ZrNbGa (I4/mmm) by mBEEF => V/N 18.7 Å³/atom